DFT results

| Compound | Symmetry | System | Method | Remark | Result |
|---|---|---|---|---|---|
| La5Ga4 | No. 12 | - | rSCAN | - | mean density of states in a window of roughly ±0.2 eV centred on EF 0.782 states/eV per atom |
| VFe5Al2 | No. 166 | - | HISS | doubtful: the run may have ended in a false, metastable or unconverged electronic or spin state | mean density of states in a window of roughly ±0.2 eV centred on EF 0.440 states/eV per atom; spin polarisation of the electronic states near the Fermi level -14.40 %; largest atomic spin magnetic moment 3.242 Bohr magnetons |
| Ba2In5Al3 | No. 115 | at 1 GPa | PBEsol | doubtful | mean density of states in a window of roughly ±0.2 eV centred on EF 0.268 states/eV per atom |
| MnCo2Al3 | No. 123 | - | AM05 | - | mean density of states in a window of roughly ±0.2 eV centred on EF 0.512 states/eV per atom; spin polarisation of the electronic states near the Fermi level -18.79 %; largest atomic spin magnetic moment 1.938 Bohr magnetons |
| PtCo3 | No. 221 | -1.6% (110) biaxial strain | TM | - | mean density of states in a window of roughly ±0.2 eV centred on EF 1.066 states/eV per atom; average Fermi velocity 3.153 10⁵ m/s; spin polarisation of the electronic states near the Fermi level -67.49 %; largest atomic spin magnetic moment 1.786 Bohr magnetons |
| PuNi5 | No. 191 | +0.5% (0001) biaxial strain | HSE06 | - | mean density of states in a window of roughly ±0.2 eV centred on EF 0.432 states/eV per atom; spin polarisation of the electronic states near the Fermi level 60.91 %; largest atomic spin magnetic moment 4.325 Bohr magnetons |
| SnCdSeTe | P21/m | on the lattice of SnGeSeTe | LDA | - | mean density of states in a window of roughly ±0.2 eV centred on EF 0.111 states/eV per atom |
| NbW2S5Te | No. 8 | -1.5% (010) biaxial strain | r2SCAN+rVV10 | - | mean density of states in a window of roughly ±0.2 eV centred on EF 0.340 states/eV per atom |
| ZrSeTe | No. 11 | at 4 GPa | HLE17 | - | mean density of states in a window of roughly ±0.2 eV centred on EF 0.171 states/eV per atom |
| Ti3PtSi4 | Pm | -1.5% uniaxial strain along [001] | rSCAN | - | mean density of states in a window of roughly ±0.2 eV centred on EF 0.577 states/eV per atom |
| PtPd2Te3Se3 | No. 146 | - | rev-vdW-DF2 | - | mean density of states in a window of roughly ±0.2 eV centred on EF 0.454 states/eV per atom |
| Co3NiAl4 | No. 156 | - | PBEsol+SOC | - | mean density of states in a window of roughly ±0.2 eV centred on EF 0.904 states/eV per atom; largest atomic spin magnetic moment 1.360 Bohr magnetons; magnitude of the largest atomic orbital magnetic moment 0.070 Bohr magnetons |